First-principles data

## zinc-blende BP in F-43m, (110) surface, 6.4 Å film
DFT (PBE) results
electron affinity: 5.1 eV

## ThCl4 in I41/amd, (110) surface, 9.0 Å film
r2SCAN meta-GGA results
electron affinity: 4.4 eV

## monoclinic PtPdSe4 in P21/c, (010) facet, 11.8 Å film
r2SCAN meta-GGA results
electron affinity: 4.5 eV

## Al2O3 in R-3, (11-20) surface, 4.8 Å film
PBE0@PBE results
electron affinity: 2.7 eV
lab value: Al2O3 (phase not stated): electron affinity 1.92 eV

## monoclinic rubidium germanium chloride in P21/m, (100) facet, 21.9 Å film
SCAN results
electron affinity: 2.0 eV

## monoclinic Pb2P2S7 in C2, (001) facet, 21.8 Å film
PW91 results
electron affinity: 3.7 eV

## scheelite-type hafnium germanate, (001) facet, 7.9 Å film
DFT (PBE) results
electron affinity: 4.1 eV

## rhombohedral cesium oxide in R-3m, (11-20) facet, 8.5 Å film
DFT (PBE) results
electron affinity: 1.4 eV
lab value: Cs2O (R-3m): electron affinity 0.6 eV (n-type)